Compound, Case, Theory, Remark, Enthalpy at 298 K with respect to the infinitely separated reactants [kJ mol⁻¹]
pre-reaction adduct of MoOF₄ with Si(OH)(OSiH₃)₃ on the gas-phase route to MoO(OSi(OSiH₃)₃)F₃ + HF, singlet; second reactant: a molecular model of a lone silanol; surface modeled: silica, PBE0-D3(BJ)//ωB97X-D3(BJ), not checked against measurements, -69.3